| formula | case | functional | remark | φ (uncoated substrate) [eV] |
|---|---|---|---|---|
| Pt(111) (clean surface) | ordered monolayer of the sulfonic acid C12H26O3S (R-SO3H → RSO3* + ½ H2, R = dodecyl), 1-molecule cell, 5 molecules/nm² | r2SCAN+rVV10 on rev-vdW-DF2 geometries | not checked against measurements | 5.84 |
| Ir(111) (clean surface) | ordered monolayer of the amine C18H39N (R-NH2 → RNH2*, R = octadecyl), 1-molecule cell, 3.93 molecules/nm² | BEEF-vdW on rev-vdW-DF2 geometries | not checked against measurements | 5.71 |